DFT results

At the DFT (PBEsol) level, the point defect Rb_{Fr}× in FrRbMnF6 (F-43m, cubic) (36-atom cell, from the pure elements) shows a defect formation enthalpy ΔH_f of -0.15 eV. According to Stillinger-Weber (force field), Hg3S2Te (Cc, monoclinic) has a Hill-averaged shear modulus G_H of 18.96 GPa, a Hill Young's modulus E_H of 51.21 GPa, a Poisson's ratio (Voigt–Reuss–Hill average) of 0.351, a longitudinal sound velocity v_l (polycrystalline) of 3.223 km/s, a transverse wave speed c_T in a polycrystalline solid of 1.545 km/s and a Debye temperature from elastic wave velocities of 171.1 K. At the SevenNet-0 (machine-learned potential) level, a neutral Ru vacancy in LiSc2RuO6 (P21/c) (40-atom cell, from the pure elements) (remark: not the ground state) shows a defect formation enthalpy ΔH_f of 5.73 eV. At the PBEsol+DMFT level, the point defect Au_{Ge}× (site 2 of 3) in La2MnAu3Ge4 (P-4m2, tetragonal) (30-atom cell) shows a largest long-lived d-shell local moment in the paramagnetic state of 3.602 μB and a maximum equal-time d-shell moment of 3.735 μB. According to mBEEF, a sheet of ScTeSe4 (C2/m, monoclinic) (1 layer) has a density of electronic states g(E) within roughly 0.2 eV on either side of the Fermi level of 0.511 states/eV per atom. At the HSE06 hybrid DFT level, the Sc4AgCu (110) surface (P4/mmm, tetragonal) (9.1 Å film) shows a density of electronic states g(E) within roughly 0.2 eV on either side of the Fermi level of 0.582 states/eV per atom, a spin polarization near the Fermi level of -3.29 % and a largest local magnetic moment (spin contribution) of 0.248 μB. According to r2SCAN meta-GGA, the point defect In_{Ge} (5-fold site) in Ba2MgAu4Ge3 (C222, orthorhombic) (1 in 9) has a cell parameter a of 6.579 Å, a lattice constant b of 6.558 Å, a unit cell dimension c of 10.85 Å, a doped-site bond distance d_avg, averaged over the 5 nearest neighbours of 2.835 Å and a lattice volume change on a per-atom basis of 1.316 %. According to HISS+SOC, a sheet of Ga3TeSeS (Cm, monoclinic) (2 layers) (remark: doubtful) has an electron affinity of 3.35 eV. At the r2SCAN meta-GGA level, MgCd11Zn12S18Se6 (Cm, monoclinic) shows a calculated maximum gap around the Fermi energy of 1.069 eV and a calculated E_LUMO − E_HOMO of 1.069 eV. According to r2SCAN+rVV10, nine-layer rhombohedral BaRuO3 has a density of electronic states g(E) within roughly 0.4 eV on either side of the Fermi level of 0.585 states/eV per atom. At the HSE06 hybrid DFT level, InAl2P3 (Cc, monoclinic) shows a Debye temperature from elastic wave velocities of 440.5 K. At the BEEF-vdW level, V3RhPt4 (Amm2, orthorhombic) (remark: doubtful: it includes the strain energy of another functional's geometry) shows an E_f of -0.44 eV per atom.